HSE06-D3(BJ)//r²SCAN+rVV10 run on hydroxylated α-Al2O3(0001) (15.3 bridging OH nm⁻²), reaction O-H* + In(acac)3 → O-In(acac)2* + Hacac (first ligand exchange), calculated in a cell of 1.37 square nanometers (remark: r2SCAN+rVV10 missed its lab check on barriers; a higher saddle may lie on the way; crowded by its periodic images) finished: barrier height ΔE‡ referenced to the adsorbed reactant state = 1.32 eV, TS energy relative to isolated reactants = -0.69 eV, reverse energy barrier from the product state before desorption = 0.33 eV
r²SCAN run on a-InGaO (In:Ga = 1:1), O atom (bonded to 2 In and 1 Ga at 1.83 to 2.16 Å), sample 8, generated by quenching, no defect introduced (remark: such values missed their lab check; a learned potential made the glass) finished: ¹⁷O NMR quadrupolar coupling parameter C_Q = 4.51 MHz, asymmetry parameter η of the electric field gradient tensor = 0.71
r²SCAN-D4//ωB97X-D3(BJ) run on encounter complex of RuH2(PF3)3 and SiH2Cl2 en route to the oxidative-addition product RuH2(SiH2Cl)Cl(PF3)3 in the gas phase, singlet spin state (remark: not checked against measurements) finished: ΔH(298 K) relative to separated reactants = -120.4 kJ/mol
PW6B95-D3(BJ)//ωB97X-D3(BJ) run on the gas-phase protolysis Si(CH3)3(NH2) + NH3 → Si(CH3)2(NH2)2 + CH4 (remark: the same calculation in ωB97M-V missed its lab check on activation energies) finished: 298 K activation enthalpy for the singlet channel measured from the separated-reactant asymptote = 190.3 kJ/mol